Simulation summary

Hg8Zn3MoTe12 in P1, (011) surface by r2SCAN+rVV10 -> surface energy 0.30 J/m2
Y₃Gd₅O₁₂ in I2₁2₁2₁, (1 0 1)-oriented surface by r2SCAN meta-GGA -> surface energy 1.28 J/m2
Sr₄Sb₂Te in I-42d, (1 0 0)-oriented surface by r2SCAN meta-GGA -> surface energy 0.56 J/m2
ZnAg₂GeTe₄ in I-42m, (0 0 1)-oriented surface by r2SCAN meta-GGA -> surface energy 0.27 J/m2
Pd₅CuTe₈ in F-43m, (1 1 1)-oriented surface, another cut by r2SCAN meta-GGA -> surface energy 0.39 J/m2
strontium metaphosphate in P2₁/c, (0 0 1)-oriented surface by r2SCAN meta-GGA -> surface energy 0.56 J/m2
Ca16TiSi7O32 in P1, (111) surface by r2SCAN meta-GGA -> surface energy 0.94 J/m2
Cu₂CaO₄ in I4₁/a, (1 1 0)-oriented surface by r2SCAN meta-GGA -> surface energy 1.49 J/m2
Lu₁₂Y₁₁AgO₄₈ in Cm, (1 0 -1)-oriented surface by r2SCAN meta-GGA (remark: may be polar) -> surface energy 1.12 J/m2
ZrUC₂ in R-3m, (10-14)-oriented surface by r2SCAN meta-GGA -> surface energy 1.63 J/m2
Ge₂P₂Se₅ in P-3m1, (11-22)-oriented surface by r2SCAN+rVV10 (remark: perhaps lowered by a distortion) -> surface energy 0.22 J/m2
Mn5Co6Ga in Immm, (100) surface by r2SCAN meta-GGA -> surface energy 2.32 J/m2
Zr2N in P42/mnm, (101) surface by DFT (PBEsol) -> surface energy 2.37 J/m2
Pd3Ge2 in Cmcm, (111) surface by RPBE -> surface energy 0.84 J/m2
orthorhombic magnesium tin nitride, (0 0 1)-oriented surface by r2SCAN+rVV10 (remark: may be polar) -> surface energy 2.38 J/m2
Ta2MnFe3 in P63/mmc, (11-22) surface by r2SCAN meta-GGA -> surface energy 2.79 J/m2
MoMg₃O₆ in R3, (0001)-oriented surface by r2SCAN+rVV10 -> surface energy 1.15 J/m2
In₃Zr₇N₂ in Cmmm, (0 1 0)-oriented surface by r2SCAN meta-GGA -> surface energy 1.14 J/m2
Cd₄Au₂Ac in I4/mmm, (2 1 1)-oriented surface by r2SCAN meta-GGA (remark: perhaps lowered by a distortion) -> surface energy 0.60 J/m2
Bi₃PbIn₄ in I4/mcm, (1 1 2)-oriented surface by r2SCAN+rVV10 (remark: perhaps lowered by a distortion) -> surface energy 0.49 J/m2
ZnCo₂Hf₂ in P4/mbm, (1 1 1)-oriented surface by r2SCAN meta-GGA -> surface energy 2.06 J/m2
Y2AgTl in Fm-3m, (110) surface by r2SCAN meta-GGA -> surface energy 1.01 J/m2
CaBa₂O₃ in P-3m1, (10-13)-oriented surface by r2SCAN meta-GGA -> surface energy 0.57 J/m2
NbBiBa₂O₆ in R-3, (11-20)-oriented surface by r2SCAN meta-GGA -> surface energy 0.47 J/m2